Simulation summary

BaSb2O6 [P4/mmm], -2% biaxial strain in the (001) plane by HSE06 (remark: doubtful) → computed band gap Eg 0.99 eV
Sr₃Al₂MoO₉ [P3̄m1] by rMS-RPBEl → computed band gap Eg 1.55 eV
Cs₂AuPbF₆ [Fm3̄m] by PBEsol → computed band gap Eg 0.00 eV
TaMo₄N₅ [Amm2] by PBEsol → computed band gap Eg 0.00 eV
Rb₂PbZnF₆ [Fm3̄m], at 5 GPa by DD-PBE0 → computed band gap Eg 7.34 eV
RbKSb2S4 [C2], -0.8% biaxial strain in the (001) plane by HSE06 → computed band gap Eg 2.44 eV
Ba₂RhPd [R3m], under uniaxial strain of +1.5% in the [11̄00] direction by r2SCAN+rVV10 → computed band gap Eg 0.00 eV
C₂Br₄S₂ [P2₁/c] by rVV10 → computed band gap Eg 2.13 eV